First-principles data

Within DFT-PBEsol, a (010)-oriented surface of orthorhombic ordered Cd₀.₅Zn₀.₅O (space group Cmc2₁) (d_slab = 6.3 Å) is found to have a surface energy of 1.09 J/m2.
Within r2SCAN+D3(BJ), a (100)-oriented surface of tetragonal Hg₃BeS₄ (space group I-42m) (d_slab = 11.2 Å) is found to have a surface energy of 0.71 J/m2.
Within DFT (r2SCAN), a (100)-oriented surface of orthorhombic Sn₂RhLa (space group Cmcm) (d_slab = 6.8 Å) is found to have a surface energy of 1.13 J/m2.
Within MACE-MPA-0 (machine-learned potential), a (100)-oriented surface of tetragonal PdBaSiGe₂ (space group I4mm) (d_slab = 6.8 Å) is found to have a surface energy of 0.61 J/m2.
Within LDA+SOC, a (110)-oriented surface of cubic AlFeRuTi (space group F-43m) (d_slab = 4.2 Å) (remark: doubtful: it includes the strain energy of another functional's geometry) is found to have a surface energy of 2.64 J/m2.
A (001)-oriented surface of orthorhombic Cu₂BaS₂ (space group Pnma) (d_slab = 10.2 Å) was studied in DFT (LDA) (remark: doubtful: it includes the strain energy of another functional's geometry), where its surface energy equals 0.92 J/m2.
Within hybrid DFT (HSE06), a (001)-oriented surface of orthorhombic Sn₂CuSr (space group Cmcm) (d_slab = 6.8 Å) (remark: doubtful: it includes the strain energy of another functional's geometry) is found to have a surface energy of 0.75 J/m2.
A (110)-oriented surface of orthorhombic TaZrHf₂Si₂ (space group Fmm2) (d_slab = 8.9 Å) was studied in DFT-PBEsol, where its surface energy equals 2.49 J/m2.
A (100)-oriented surface of tetragonal AlNiCoRu (space group I-4m2) (d_slab = 3.6 Å) was studied in DFT (r2SCAN) (remark: doubtful: it includes the strain energy of another functional's geometry), where its surface energy equals 2.30 J/m2.
Within PET-OMat-S (machine-learned potential), a (100)-oriented surface of tetragonal FeMn₃ (space group I4/mmm) (d_slab = 5.2 Å) is found to have a surface energy of 2.77 J/m2.
Within r2SCAN+D3(BJ)+SOC, a (100)-oriented surface of orthorhombic ordered Cs₀.₂Rb₀.₈I (space group Immm) (d_slab = 7.8 Å) (remark: doubtful: it includes the strain energy of another functional's geometry) is found to have a surface energy of 0.23 J/m2.
Within DFT (r2SCAN), a (001)-oriented surface of orthorhombic chromium antimony trisulfide (space group Pnma) (d_slab = 18.8 Å) is found to have a surface energy of 0.15 J/m2.
Within hybrid DFT (HSE06), a (11-20)-oriented surface of rhombohedral HfMgAs₂ (space group R3m) (d_slab = 7.6 Å) (remark: doubtful: it includes the strain energy of another functional's geometry) is found to have a surface energy of 0.89 J/m2.
A (100)-oriented surface of tetragonal Ir₂LaB₂C (space group I4/mmm) (d_slab = 5.8 Å) was studied in hybrid DFT (HSE06) (remark: doubtful: it includes the strain energy of another functional's geometry), where its surface energy equals 2.17 J/m2.
Within LDA (VWN), a (0001)-oriented surface of rhombohedral In₄Rh₃ (space group R-3m) (d_slab = 14.5 Å) (remark: doubtful: it includes the strain energy of another functional's geometry) is found to have a surface energy of 1.20 J/m2.
Within hybrid DFT (HSE06), a (100)-oriented surface of tetragonal TaHfGe (space group P4/nmm) (d_slab = 9.5 Å) (remark: doubtful: it includes the strain energy of another functional's geometry) is found to have a surface energy of 2.52 J/m2.
A (010)-oriented surface of monoclinic Pt₂BaAsSb (space group P2₁/m) (d_slab = 4.6 Å) was studied in hybrid DFT (HSE06) (remark: doubtful: it includes the strain energy of another functional's geometry), where its surface energy equals 0.57 J/m2.
A (001)-oriented surface of monoclinic NiPdY₄ (space group C2/c) (d_slab = 10.2 Å) was studied in GAM (remark: doubtful: it includes the strain energy of another functional's geometry), where its surface energy equals 1.19 J/m2.
A (001)-oriented surface of cubic calcium nitride fluoride (space group Fd-3m) (d_slab = 7.4 Å) was studied in DFT (r2SCAN), where its surface energy equals 0.70 J/m2.
Within WC, a (001)-oriented surface of tetragonal nickel tantalate (space group P4₂/mnm) (d_slab = 18.0 Å) (remark: doubtful: it includes the strain energy of another functional's geometry) is found to have a surface energy of 2.62 J/m2.
Within PET-OMat-S (machine-learned potential), a (11-20)-oriented surface of trigonal TlScGeCl₆ (space group P312) (d_slab = 13.4 Å) is found to have a surface energy of 0.12 J/m2.
Within DFT (r2SCAN), a (11-20)-oriented surface of hexagonal WNb₂HfN₄ (space group P-6m2) (d_slab = 4.5 Å) is found to have a surface energy of 2.24 J/m2.
Within HISS, a (110)-oriented surface of monoclinic magnesium pyrovanadate (space group C2/m) (d_slab = 5.0 Å) (remark: doubtful: it includes the strain energy of another functional's geometry) is found to have a surface energy of 0.56 J/m2.
Within MACE-MPA-0 (machine-learned potential), a (100)-oriented surface of tetragonal AgCaAsO₄ (space group I-4) (d_slab = 5.6 Å) is found to have a surface energy of 0.35 J/m2.
Within PET-OMat-S (machine-learned potential), a (010)-oriented surface of monoclinic RhCoAs₂ (space group P2₁/m) (d_slab = 3.5 Å) is found to have a surface energy of 0.43 J/m2.
A (100)-oriented surface of tetragonal RuTi₂Si₂ (space group P4/mbm) (d_slab = 12.3 Å) was studied in hybrid DFT (HSE06) (remark: doubtful: it includes the strain energy of another functional's geometry), where its surface energy equals 2.56 J/m2.
Within BEEF-vdW, a (010)-oriented surface of monoclinic NbLi₂O₃ (space group C2/m) (d_slab = 4.4 Å) (remark: doubtful: it includes the strain energy of another functional's geometry) is found to have a surface energy of 1.64 J/m2.
A (110)-oriented surface of tetragonal Pd₃Ti₅ (space group P4/mmm) (d_slab = 6.1 Å) was studied in vdW-DF2 (remark: doubtful: it includes the strain energy of another functional's geometry), where its surface energy equals 1.70 J/m2.
Within DFT-PBEsol, a (100)-oriented surface of triclinic VCsSSe₂ (space group P-1) (d_slab = 10.9 Å) is found to have a surface energy of 0.26 J/m2.
Within hybrid DFT (HSE06), a (110)-oriented surface of tetragonal Hf₂CN (space group P4/nmm) (d_slab = 9.1 Å) (remark: doubtful: it includes the strain energy of another functional's geometry) is found to have a surface energy of 1.66 J/m2.
Within hybrid DFT (HSE06), the (101) surface of Sr3Mg2 (space group P4/mmm) (12.3 Å film) (remark: doubtful: it includes the strain energy of another functional's geometry) is found to have a surface energy of 0.49 J/m2.
A (010)-oriented surface of monoclinic Zn₂Zr₄S (space group C2/m) (d_slab = 9.4 Å) was studied in DFT-PBEsol, where its surface energy equals 1.87 J/m2.